First-principles data

## SnRuAs₂ (R3m, No. 160)
DFT-PBE results
atomic volume: 24.8 Å3/atom

## IrNiCu₄Ga₄ (P4mm, No. 99), -1.5% [001] uniaxial strain
DFT-PBEsol results
avg. transverse strain εT: 0.737 %

## TaSbSe₅ (I4mm, No. 107)
DFT-PBE results
D(E) averaged from about 0.2 eV below to about 0.2 eV above EF: 0.432 states/eV per atom

## In₂TeP (Imma, No. 74), P = 8 GPa
PBE+D3(BJ) results
D(E) averaged from about 0.2 eV below to about 0.2 eV above EF: 0.183 states/eV per atom

## CaCd₂V₂O₇ (Cmc2₁, No. 36)
PBE+U results
largest atomic spin magnetic moment: 1.010 Bohr magnetons

## ScIn₂AlN₄ (P4̄2m, No. 111), lattice parameters set to ScGa₂AlN₄ values
DFT-PBEsol results
effective mass of electrons: 0.27 m_e

## Mg₃B₂O₆ (Pnnm, No. 58)
HSE06@PBE results
calculated band gap Eg: 7.30 eV

## Ti₂WCN₂ (Imm2, No. 44)
PET-OMAD-S (machine-learned potential) results
shear modulus (VRH average): 162.0 GPa
E_Hill: 407.8 GPa
isotropic Poisson ratio (VRH): 0.259
longitudinal wave speed cL in a polycrystal: 7.381 km s⁻¹
speed of sound (shear waves, polycrystal): 4.212 km s⁻¹
Debye temperature from elastic wave velocities: 653.7 K

## Ga₆P₄AsSb (Cm, No. 8)
GFN1-xTB (tight binding) results
remark: without LO-TO splitting
top zone-centre optical mode: 324 cm-1

## ordered Cd₀.₂₅Zn₀.₇₅Te (P3m1, No. 156), -1.2% biaxial strain parallel to (0001)
DFT-PBEsol results
remark: doubtful
average high-frequency dielectric constant: 8.983
long-wavelength index of refraction (isotropic average): 2.997

## wurtzite AlSb (P6₃mc, No. 186), +0.5% biaxial strain parallel to (112̄0)
DFT-PBE results
(112̄0) out-of-plane strain: -0.298 %

## BaSrZr2O6 (Amm2)
DFT (LDA) results
calculated lowest direct band-gap energy E_dir: 3.441 eV

## Cu₂SnS₃ (Cm, No. 8), uniaxial [100] strain of +2%, laterally clamped
DFT (LDA) results
D(E) averaged from about 0.4 eV below to about 0.4 eV above EF: 0.376 states/eV per atom

## CdO, 2D sheet, -2.4% equibiaxial in-plane strain
rSCAN results
electron affinity (EA): 3.58 eV

## In2NAs (P3m1), -0.5% biaxial strain in the (10-10) plane
DFT-PBE results
calculated band gap Eg: 0.00 eV

## rhombohedral ScCuO₂, P = 6 GPa
DFT-PBEsol results
remark: doubtful
directionally averaged hole effective mass (harmonic mean): 0.840 m_e